Calculated properties

formula  case  method  remark  result
bare Ru(0001)  reaction SiH(NMe2)3 → Si(NMe2)3* + H* (SiH(NMe2)3 = tris(dimethylamino)silane) at a full inhibitor layer of butanethiol (bound by BuSH → C4H9S* + ½ H2; 5.7 per nm²), less one molecule per cell,, 1.57 nm² cell, gas at 10 Pa  transition-state theory on optB88-vdW//r2SCAN+rVV10  not checked against measurements; a higher saddle may lie on the way; with estimated vibrations  Arrhenius Ea of the reaction from the adsorbed state at 250 °C 3.05 eV; common logarithm of the forward reaction rate coefficient (per second, from the adsorbed state) at 250 °C -19.0; log10 of the back-reaction rate constant in s⁻¹ at 250 °C 5.0; log10 of the reactive sticking probability at 250 °C -30.5
bare tungsten(110)  reaction Ru(EtCp)2 → C14H17Ru* + H* (by C-H scission; Ru(EtCp)2 = bis(ethylcyclopentadienyl)ruthenium) at a full inhibitor layer of aniline (bound by aniline → C6H6N* + ½ H2; 2.7 per nm²), 1.48 nm² cell, gas at 10 Pa  transition-state theory on optB88-vdW//r2SCAN+rVV10  not checked against measurements; assumes that the H is carried off; the inhibitors move aside, over an unknown barrier; with estimated vibrations  log10 of the site-normalized net reaction rate in s⁻¹ at 150 °C, with competing channels neglected -6.8; log10 of the site-normalized net reaction rate in s⁻¹ at 250 °C, with competing channels neglected -5.8; log10 of the site-normalized net reaction rate in s⁻¹ at 350 °C, with competing channels neglected -5.2
aminated (001) facet of monoclinic HfO2 with bridge sites occupied by NH2 at 3.8 groups/nm² and OH at 3.8 groups/nm²  reaction MoO2Cl2 → MoO2Cl(H)* + Cl* (addition of the surface's O-H to its oxo ligand, with what it took from the surface in brackets, in which further bonds part too), 1.06 nm² cell, gas at 10 Pa  transition-state theory on rev-vdW-DF2//r2SCAN+rVV10  this method missed its lab check on sticking probabilities; a lower path may exist; the saddle may be that of another motion; the slab has a lower form; with estimated vibrations  common logarithm of the forward reaction rate coefficient (per second, from the adsorbed state) at 250 °C 2.3
amorphous SiO2 with 4.1 OH per 100 Å² of surface  reaction O-H* + Ru(acac)3 → O-Ru(acac)2* + Hacac (Ru(acac)3 = tris(acetylacetonato)ruthenium) at a full inhibitor layer of acetic acid (bound by AcOH + OH* → C2H3O2* + H2O; 3.4 per nm²), less one molecule per cell,, 1.45 nm² cell, gas at 10 Pa  transition-state theory on r2SCAN+rVV10  not checked against measurements; crowded by its periodic images; from a constrained structure, not a true saddle; one patch of a glass that a learned potential made; the slab has a lower form; the top may be a constrained point on the way into the layer; with estimated vibrations  common logarithm of the forward reaction rate coefficient (per second, from the adsorbed state) at 250 °C -5.4
amorphous Si3N4 with 4.3×10¹⁴ cm⁻² NH2 and 4.3×10¹⁴ cm⁻² NH  reaction Ru(tmm)(CO)3 → Ru(tmm)(CO)2* + CO (Ru(tmm)(CO)3 = tricarbonyl(trimethylenemethane)ruthenium) at a full inhibitor layer of octylphosphonic acid (bound by OctPO3H2 + NH2* → PC8H18O3* + NH3; 4.3 per nm²), 1.16 nm² cell, gas at 10 Pa  transition-state theory on r2SCAN+rVV10  not checked against measurements; a structure isn't fully relaxed; energies may be too low, as the slab itself rearranged; from a constrained structure, not a true saddle; its edge-sharing tetrahedra may be unusually reactive; one patch of a glass that a learned potential made; other bonds change too; the slab has a lower form; with estimated vibrations  log10 A (s⁻¹), reaction from the adsorbed state, 250 °C 13.5
bare TiN(100)  Si2Cl6 adsorbed on a full inhibitor layer of butanethiol (bound by BuSH → C4H9S* + ½ H2; 5.6 per nm²), less one molecule per cell,, 1.78 nm² cell  r2SCAN+rVV10  the reference layer relaxed to a lower form  shortest Cl–H distance between the molecule and an inhibitor (Cl in the molecule, H in the inhibitor) 2.87 Å; height of the precursor's Si relative to the undisturbed layer's topmost non-H atom 3.1 Å; q_Bader of the adsorbed molecule 0.01 e
bare Mo(110)  reaction C4H7O* + H2 → C4H8O + H* at a full inhibitor layer of butanoic acid (bound by nPrCOOH → C4H7O* + O* + ½ H2; 3.9 per nm²), 1.54 nm² cell  optB88-vdW//r2SCAN+rVV10  r2SCAN+rVV10 missed its lab check on layers' densities and losses  adsorbed-product state energy with respect to the isolated reactants -0.22 eV; ΔE_rxn (separated reactants → separated products) 1.37 eV; overall energy change from isolated reactants to isolated products (with annealing of the surface) 1.17 eV; reaction energy for desorption of the gaseous product 1.59 eV
bare cobalt(0001)  reaction C4H10O3P* + H2 → BuPO3H2 + H* at a full inhibitor layer of butylphosphonic acid (bound by BuPO3H2 → PC4H10O3* + ½ H2; 5.4 per nm²), 1.47 nm² cell, gas at 10 Pa  transition-state theory on r2SCAN+rVV10  this method missed its lab check on layers' densities and losses  log10 of the back-reaction rate constant in s⁻¹ at 250 °C 8.1; Arrhenius desorption energy E_des of the gaseous product, T = 250 °C 1.20 eV; log10(A_des / s⁻¹) for the gaseous product at 250 °C 21.8; log10(k_des/s⁻¹) of the gaseous product at 250 °C 10.2; log10 of the reactive sticking probability at 250 °C -10.8
bare Cu(111)  reaction [C4H7O2]* + HfCp(NMe2)3 → NMe2* + [C4H7O2]Hf(C5H5)(NMe2)2* (HfCp(NMe2)3 = (cyclopentadienyl)tris(dimethylamido)hafnium) at a full inhibitor layer of butanoic acid (bound by nPrCOOH → C4H7O2* + ½ H2; 6.1 per nm²), less one molecule per cell,, 1.48 nm² cell  rev-vdW-DF2//r2SCAN+rVV10  not checked against measurements; a structure isn't fully relaxed; a surface atom is drawn up, over an unknown barrier; from a constrained structure, not a true saddle  apparent barrier (transition state vs. separated reactants) 3.48 eV; reaction barrier from the adsorbed state 4.01 eV
Si0.5Ge0.5(100) with Si–Ge dimers each carrying OH on the Si and H on the Ge, the OH alternating sides along the row  reaction MoOCl4 → MoOCl3* + Cl* (opening one of the surface's Si-Ge bonds), 1.22 nm² cell  optB88-vdW//r2SCAN+rVV10  r2SCAN+rVV10 missed its lab check on barriers; a lower path may exist; an electron probably moves on adsorption; one random arrangement of the alloy; the saddle covers only part of the step; the saddle may be that of another motion  reaction barrier from the adsorbed state 1.39 eV
amorphous WO3 slab with a surface OH density of 4.1 per nm², modeling the native oxide on tungsten  reaction C5H13O2Si* + H* → C3H8 + C2H6O2Si* at a full inhibitor layer of trimethoxy(propyl)silane (bound by Si(nPr)(OMe)3 + H* → SiC5H13O2* + CH4O; 2.0 per nm²), 1.46 nm² cell  transition-state theory on ωB97M-V//r2SCAN+rVV10  r2SCAN+rVV10 missed its lab check on layers' densities and losses; a higher saddle may lie on the way; a lower path may exist; a structure isn't fully relaxed; one patch of a glass that a learned potential made; with estimated vibrations  log10 of the site-normalized net reaction rate in s⁻¹ at 150 °C, with competing channels neglected -13.9; log10 of the site-normalized net reaction rate in s⁻¹ at 250 °C, with competing channels neglected -8.9; log10 of the site-normalized net reaction rate in s⁻¹ at 350 °C, with competing channels neglected -5.5; log10 of the site-normalized net reaction rate in s⁻¹ at 450 °C, with competing channels neglected -3.0
disordered RuO2 layer on Ru(0001), with 3.8 OH per nm² (a model of ruthenium's native oxide), carrying the product of MoCl5 → MoCl4* + Cl*  reaction MoCl4* + H2 → MoHCl3* + HCl, 1.57 nm² cell  RPBE//r2SCAN+rVV10  not checked against measurements; its electronic state is in doubt; one patch of a glass that a learned potential made; the precursor's own reaction is doubtful  adsorbed-product state energy with respect to the isolated reactants 1.07 eV; ΔE_rxn (separated reactants → separated products) 1.12 eV; reaction energy for desorption of the gaseous product 0.05 eV